We ran DFT-r2SCAN on Cd substituting for Al in MgAl2O4 (Cmcm) (1 in 20) and found that its total magnetic moment per cell is 1 μ_B and its largest local spin magnetic moment μ$_{spin}$ is 0.282 μ_B.

When a neutral P vacancy (site 1 of 5) in Ga3Al5P5As3 (Cm) (32-atom cell) is calculated with TASK (remark: doubtful), the total magnetic moment per cell is 0.345 μ_B and the largest local spin magnetic moment μ$_{spin}$ is 0.104 μ_B.

We ran DFT-r2SCAN on the point defect $\mathrm{Sb_{Se}}$ in zinc-blende magnesium selenide (site fraction 1/27) and found that its total magnetic moment per cell is 1 μ_B and its largest local spin magnetic moment μ$_{spin}$ is 0.349 μ_B.

We ran PBEsol+D3(BJ) on the point defect $\mathrm{Cd_{Si}}$ in silica (I$\bar{4}$2d) (site fraction 1/16) and found that its total magnetic moment per cell is 2 μ_B and its largest local spin magnetic moment μ$_{spin}$ is 0.338 μ_B.